Simulation summary

amorphous SiO$_{2}$ with a surface OH density of 4.1 nm⁻², W atom (in a molecule with no bond to the surface; bonded to 6 Cl) of intact adsorbed WCl6, coverage 0.69 per nm² | r2SCAN on r2SCAN+rVV10 geometries (remark: one small patch, and a learned potential made the glass; the surface is metastable, as it has a lower form; less sure, as electrons probably drifted into a level that the hole pulls down) | Bader charge of W (with the core hole, counting its charge): 2.10 e | adsorbate's gain of Bader electrons with the core hole (which overstates the charge transfer): 0.21